{"compound": "scheelite strontium tungsten oxide", "space_group": "I4₁/a", "system": "point defect N(O), 12.5% N-doped", "method": "DFT (PBEsol)", "total magnetic moment per cell [Bohr magnetons]": 1, "largest on-site spin moment [Bohr magnetons]": 0.469}
{"compound": "WGeSi", "system": "film, in (110) orientation,, approx. thickness 14 Å, Sn instead of the outermost Ge", "method": "DFT (PBE)", "DOS(EF) [states/eV per atom]": 0.687}
{"compound": "YScInN3", "space_group": "Imm2", "system": "(010) surface, 9.4 Å film", "method": "DFT (PBEsol)", "ionization potential (IP) [eV]": 3.9}
{"compound": "orthorhombic strontium hafnium oxide", "space_group": "Pnma", "system": "neutral point defect v(Sr), 40-atom host supercell", "method": "DFT (PBEsol)", "total magnetic moment per cell [Bohr magnetons]": 2, "largest on-site spin moment [Bohr magnetons]": 0.155}
{"compound": "orthorhombic MnCrAl₂O₄Cl₄", "space_group": "Fmm2", "method": "rVV10", "remark": "doubtful: the gap is so narrow that the bands may be inverted", "hole effective mass (harmonic mean over directions) [m₀]": 1.829}
{"compound": "ferroelectric lithium metaniobate", "system": "(112̄0) facet, d_slab = 5.2 Å", "method": "vdW-DF2", "conduction band minimum below the vacuum level [eV]": 3.8, "experiment": "LiNbO3 (R3c): electron affinity = 1.5 eV"}
{"compound": "cubic palladium", "space_group": "Fm3̄m", "method": "DFT (PBE)", "bulk elastic modulus [GPa]": 169, "experiment": "bulk modulus = 181 GPa (fcc, 298 K)"}
{"compound": "cubic MoCo₂", "space_group": "Fd3̄m", "system": "point defect Cu(Co), 1 in every 16 substituted", "method": "DFT (PBEsol)", "cell length a [Å]": 6.536, "average of the 6 shortest interatomic distances from the doping site [Å]": 2.331, "change in cell volume per atom [%]": 0.392}
{"compound": "black arsenic", "method": "rev-vdW-DF2", "calculated band gap Eg [eV]": 0.0, "experiment": "band gap = 0.3 eV (black arsenic, direct, bulk)"}
{"compound": "monoclinic Ti₃WSi₈", "space_group": "Pm", "system": "point defect Sn(Si) (next to 4 Si and 4 Ti), 1 in every 32 substituted", "method": "r2SCAN meta-GGA", "average DOS within approximately ±0.4 eV of the Fermi level [states/eV per atom]": 0.380}
{"compound": "Hf₄Zr₂Se₇S₅", "system": "two-dimensional (2D) nanosheet", "method": "DFT (PBEsol)", "mean nearest-neighbor separation [Å]": 2.572, "out-of-plane distance between the outermost atoms [Å]": 3.220, "cell length a [Å]": 7.353, "lattice parameter b [Å]": 9.699, "mean S–neighbor distance (3 nearest neighbors) [Å]": 2.529, "mean Se–neighbor distance (3 nearest neighbors) [Å]": 2.666}
{"compound": "trigonal SnGe₂", "space_group": "P3̄m1", "system": "point defect Bi(Sn), 1 in every 8 substituted", "method": "revTPSS", "average DOS within approximately ±0.4 eV of the Fermi level [states/eV per atom]": 0.214}